Simulation summary

Calculations on a (110)-oriented surface of VCo₂Ga₃ intermetallic (#123) (7.9 Å film) with DFT (LDA) yield a DOS near EF (about ±0.2 eV) of 0.818 states/eV per atom.
Calculations on a (110)-oriented slab of Y₃ScIn₄ intermetallic (about 10 Å thick, with Zn for the outermost In) with DFT-HSE06 yield a DOS near EF (about ±0.2 eV) of 0.822 states/eV per atom.
With SOGGA, we obtain for a (100)-oriented surface of CoTi₂Ge₂ (cobalt titanium germanide) (#127) (9.1 Å film) a DOS near EF (about ±0.2 eV) of 0.596 states/eV per atom.
With DFT (LDA), we obtain for In2Sn5 (Immm) a DOS near EF (about ±0.2 eV) of 0.502 states/eV per atom.
Calculations on a (101̄0)-oriented slab of Ca₂MgIn₆ intermetallic (about 11 Å thick (on the ordered crystal's own axes), with Ga for the outermost In) with DFT-HSE06 yield a DOS near EF (about ±0.2 eV) of 0.320 states/eV per atom.
Calculations on Hf₆GaSb₂ (hafnium gallium antimonide) (#189) with DFT-r2SCAN yield a DOS near EF (about ±0.2 eV) of 0.307 states/eV per atom.
With DFT-PBEsol, we obtain for a (001) film of BaRhIn2 (about 8 Å thick, with Al for the outermost In) a DOS near EF (about ±0.2 eV) of 0.391 states/eV per atom.
With DFT-r2SCAN, we obtain for a (100)-oriented surface of La₅NiTe₂ (lanthanum nickel telluride) (#55) (4.0 Å film) a DOS near EF (about ±0.2 eV) of 1.496 states/eV per atom.
With MGGAC, we obtain for PdAuSn6Sb2 (C2) (remark: doubtful) a DOS near EF (about ±0.2 eV) of 0.359 states/eV per atom.
With DFT-HSE06, we obtain for a (0001)-oriented surface of Ta₄Mo₃ intermetallic (#166) (6.5 Å film) (remark: doubtful) a DOS near EF (about ±0.2 eV) of 0.948 states/eV per atom.
With DFT-HSE06, we obtain for a (110)-oriented surface of In₅Sn₆ intermetallic (#12) (10.8 Å film) a DOS near EF (about ±0.2 eV) of 0.364 states/eV per atom.
With DFT-PBEsol, we obtain for a (112̄0)-oriented surface of Ti₂Ta₂Ru₃Cu intermetallic (#160) (4.4 Å film) a DOS near EF (about ±0.2 eV) of 0.988 states/eV per atom.
With HSEsol, we obtain for a (110)-oriented surface of NbRh intermetallic (#51) (7.8 Å film) a DOS near EF (about ±0.2 eV) of 0.535 states/eV per atom.
Calculations on Mg₂Y₃Sc intermetallic (#123) with DFT-r2SCAN yield a DOS near EF (about ±0.2 eV) of 1.329 states/eV per atom.
With DFT (LDA), we obtain for a (111)-oriented surface of antifluorite IrK₂Br₆ (17.6 Å film) a DOS near EF (about ±0.2 eV) of 0.965 states/eV per atom.
Calculations on the (11-20) surface of Be2Hf (P6/mmm) (9.4 Å film) with r2SCAN+rVV10 yield a DOS near EF (about ±0.2 eV) of 0.888 states/eV per atom.